r²SCAN gives DyPdIn5 (112) (No. 123) (remark: on (112), nearest to Dy and In) an activation barrier E_a for H2S(ads) dissociation calculated with the r2SCAN functional of 0.37 eV and a r2SCAN TS energy for H2S dissociation relative to the gas-phase molecule and clean surface of -0.298 eV.
r²SCAN gives CaPdIn5 (112) (No. 123) (remark: on (112), nearest to Ca and In) an activation barrier E_a for H2S(ads) dissociation calculated with the r2SCAN functional of 0.53 eV, an energy barrier for dissociating gaseous H2S on the surface (r²SCAN) of 0.04 eV and a r2SCAN TS energy for H2S dissociation relative to the gas-phase molecule and clean surface of 0.036 eV.
r²SCAN gives CoPd8 (301) (No. 139) (remark: on (301), next to Pd) an activation barrier E_a for H2S(ads) dissociation calculated with the r2SCAN functional of 0.15 eV and a r2SCAN TS energy for H2S dissociation relative to the gas-phase molecule and clean surface of -0.629 eV.
r²SCAN predicts that Tm2Pd3In (11-20) (No. 164) (remark: on (11−20), S next to Tm, H to Pd and Tm) has an activation barrier E_a for H2S(ads) dissociation calculated with the r2SCAN functional of 0.06 eV and a r2SCAN TS energy for H2S dissociation relative to the gas-phase molecule and clean surface of -0.721 eV.
r²SCAN predicts that the (1-11) surface of Ni8GeSi7 (P-1) (remark: on (1−11), next to Ni) has an activation barrier E_a for H2S(ads) dissociation calculated with the r2SCAN functional of 0.50 eV and a r2SCAN TS energy for H2S dissociation relative to the gas-phase molecule and clean surface of -0.277 eV.
r²SCAN predicts that Cr3Pd13 (102) (No. 139) (remark: on (102), S next to Cr and Pd, H to Pd) has an activation barrier E_a for H2S(ads) dissociation calculated with the r2SCAN functional of 0.00 eV and a r2SCAN TS energy for H2S dissociation relative to the gas-phase molecule and clean surface of -0.787 eV.
r²SCAN gives NbPd2Te3 (10-1) (No. 11) (remark: on (10−1), next to Te) an activation barrier E_a for H2S(ads) dissociation calculated with the r2SCAN functional of 1.77 eV, an energy barrier for dissociating gaseous H2S on the surface (r²SCAN) of 1.68 eV, a r2SCAN dissociative adsorption energy of H2S (adjacent fragments) of 1.57 eV and a r2SCAN TS energy for H2S dissociation relative to the gas-phase molecule and clean surface of 1.678 eV.
r²SCAN predicts that Pt2Cu (102) (No. 62) (remark: on (102), nearest to Pt) has an activation barrier E_a for H2S(ads) dissociation calculated with the r2SCAN functional of 0.13 eV and a r2SCAN TS energy for H2S dissociation relative to the gas-phase molecule and clean surface of -0.784 eV.
r²SCAN gives Sc6Ni5Ru (100) (No. 65) (remark: on (100), S next to Ru and Sc, H to Sc) an activation barrier E_a for H2S(ads) dissociation calculated with the r2SCAN functional of 0.21 eV.
r²SCAN predicts that NdNiRu (011) (No. 74) (remark: on (011), S next to Nd and Ni, H to Nd) has an activation barrier E_a for H2S(ads) dissociation calculated with the r2SCAN functional of 0.19 eV and a r2SCAN TS energy for H2S dissociation relative to the gas-phase molecule and clean surface of -1.009 eV.
r²SCAN gives SrPd2Bi2 (100) (No. 11) (remark: on (100), S next to Sr, H to Pd) an activation barrier E_a for H2S(ads) dissociation calculated with the r2SCAN functional of 0.04 eV.
r²SCAN predicts that Mg2MnPd5 (041) (No. 55) (remark: on (041), S next to Mn and Pd, H to Pd) has an activation barrier E_a for H2S(ads) dissociation calculated with the r2SCAN functional of 0.00 eV and a r2SCAN TS energy for H2S dissociation relative to the gas-phase molecule and clean surface of -0.447 eV.
r²SCAN gives Pt3Be2Zn (001) (No. 123) (remark: on (001), S next to Zn, H to Pt) an activation barrier E_a for H2S(ads) dissociation calculated with the r2SCAN functional of 0.20 eV, a r2SCAN dissociative adsorption energy of H2S (adjacent fragments) of -1.79 eV and a r2SCAN TS energy for H2S dissociation relative to the gas-phase molecule and clean surface of -0.206 eV.
r²SCAN predicts that the (111) facet of zvyagintsevite (Pd3Pb) (remark: on (111), next to Pd) has an activation barrier E_a for H2S(ads) dissociation calculated with the r2SCAN functional of 0.30 eV, a r2SCAN dissociative adsorption energy of H2S (adjacent fragments) of -1.00 eV and a r2SCAN TS energy for H2S dissociation relative to the gas-phase molecule and clean surface of -0.42 eV.
r²SCAN gives the (0001) surface of Pt2GaSi2 (P63/mmc) (remark: on (0001), S nearest to Si, H to Pt) an activation barrier E_a for H2S(ads) dissociation calculated with the r2SCAN functional of 0.22 eV and a r2SCAN TS energy for H2S dissociation relative to the gas-phase molecule and clean surface of -0.041 eV.
r²SCAN predicts that Sr2Pd5Zn4 (010) (No. 69) (remark: on (010), S next to Sr, H to Pd) has an activation barrier E_a for H2S(ads) dissociation calculated with the r2SCAN functional of 0.03 eV and a r2SCAN dissociative adsorption energy of H2S (adjacent fragments) of -2.21 eV.